Ag₃SiF₈ (space group No. 21)
functional: r2SCAN
net magnetization: 0.059 T
degree of spin polarisation at the Fermi energy: -98 %

C₁₂H₈CoCuN₈O₄ (space group No. 15)
functional: r2SCAN+rVV10
net magnetization: 0.11 T

ZnVO3 (space group P-1)
functional: r2SCAN+U
net magnetization: 0.22 T

Zn₂CuSrF₈ (space group No. 65)
functional: r2SCAN+U
net magnetization: 0.073 T

NpAg₂Tl₂S₄ (space group No. 12)
functional: r2SCAN
net magnetization: 0.16 T

SrNi2Ir (space group R-3m)
functional: r2SCAN
net magnetization: 0.14 T
degree of spin polarisation at the Fermi energy: -76 %

Ga₄RuCo₂ (space group No. 139)
functional: r2SCAN
net magnetization: 0.072 T
degree of spin polarisation at the Fermi energy: -9 %

VYbLi₂F₈ (space group No. 82)
functional: r2SCAN+U
net magnetization: 0.092 T

Ba5Ca6 (space group Immm)
functional: r2SCAN
net magnetization: 0.002 T
degree of spin polarisation at the Fermi energy: -7 %

K₃P₂ (space group No. 15)
functional: r2SCAN+rVV10
net magnetization: 0.079 T
degree of spin polarisation at the Fermi energy: -94 %

Ag₂Sr₅ (space group No. 15)
functional: r2SCAN
net magnetization: 0.009 T
degree of spin polarisation at the Fermi energy: -2 %

RbCoTeO6 (space group P312)
functional: r2SCAN+U
net magnetization: 0.17 T

Co3Se8 (space group R-3)
functional: r2SCAN
net magnetization: 0.058 T
degree of spin polarisation at the Fermi energy: 100 %

PuGd₂O₆ (space group No. 71)
functional: r2SCAN
net magnetization: 1.61 T

SnLa₄GeN (space group No. 63)
functional: r2SCAN
net magnetization: 0.024 T
degree of spin polarisation at the Fermi energy: 36 %

InRhHfMg (space group No. 99)
functional: r2SCAN
net magnetization: 0.028 T
degree of spin polarisation at the Fermi energy: -14 %

MgNiTiP₃O₁₂ (space group No. 161)
functional: r2SCAN+U
net magnetization: 0.055 T
degree of spin polarisation at the Fermi energy: 100 %

V₃NiS₆ (space group No. 2)
functional: r2SCAN
net magnetization: 0.21 T
degree of spin polarisation at the Fermi energy: 100 %

AuCeNaSe₃ (space group No. 11)
functional: r2SCAN+rVV10
net magnetization: 0.019 T
degree of spin polarisation at the Fermi energy: 89 %

AlNi₃O₆ (space group No. 164)
functional: r2SCAN+U
net magnetization: 0.35 T
degree of spin polarisation at the Fermi energy: 100 %

Rh₂NiCo (space group No. 123)
functional: r2SCAN
net magnetization: 1.13 T
degree of spin polarisation at the Fermi energy: -40 %

ULi₂Br₆ (space group No. 163)
functional: r2SCAN+rVV10
net magnetization: 0.091 T

Co₂Fe (space group No. 63)
functional: r2SCAN
net magnetization: 2.30 T
degree of spin polarisation at the Fermi energy: -60 %

Nb₂TaSe₂S₄ (space group No. 156)
functional: r2SCAN+rVV10
net magnetization: 0.14 T
degree of spin polarisation at the Fermi energy: -53 %

ZnCaCsF₆ (space group No. 12)
functional: r2SCAN
net magnetization: 0.079 T
degree of spin polarisation at the Fermi energy: -100 %

C14H8CuN6O2 (space group P-1)
functional: r2SCAN+rVV10
net magnetization: 0.037 T

Ni₃Y₇ (space group No. 186)
functional: r2SCAN
net magnetization: 0.11 T
degree of spin polarisation at the Fermi energy: 28 %

Mn₄SrO₈ (space group No. 166)
functional: r2SCAN+U
net magnetization: 0.28 T
degree of spin polarisation at the Fermi energy: 17 %

In₂YCa₂ (space group No. 127)
functional: r2SCAN
net magnetization: 0.053 T
degree of spin polarisation at the Fermi energy: 23 %

ZnFe (space group No. 123)
functional: r2SCAN
net magnetization: 1.17 T
degree of spin polarisation at the Fermi energy: -38 %

ZnNi2O4 (space group I41/a)
functional: r2SCAN+U
net magnetization: 0.34 T

URb₃F₈ (space group No. 139)
functional: r2SCAN+U
net magnetization: 0.050 T